First-principles data

| formula | space group | system | method | formation energy from the elements [eV atom⁻¹] |
|---|---|---|---|---|
| La4Ge3S12 | R3c | - | r2SCAN+rVV10 | -1.6 |
| Li3Mg2TaO6 | C2/c | no spin | r2SCAN | -2.8 |
| YCuSnS3 | Cmcm | - | r2SCAN | -1.2 |
| ScBeSi | P-6m2 | - | r2SCAN | -0.6 |
| Hg2Sb4O5Br4 | P21/c | - | r2SCAN | -1.1 |
| Zr2BeSi | Amm2 | - | r2SCAN | -0.7 |
| In2TeSe2 | R3m | - | r2SCAN+rVV10 | -0.6 |
| MgHg2TeO6 | R-3 | - | r2SCAN | -1.2 |
| Lu4NH4 | R-3m | - | r2SCAN+rVV10 | -1.0 |
| Th4Ge3 | Pm-3m | - | r2SCAN | -0.6 |
| Sn2TaS2 | R3m | - | PBE | -0.6 |
| AcCuSnSe3 | Cmcm | - | r2SCAN+rVV10 | -1.1 |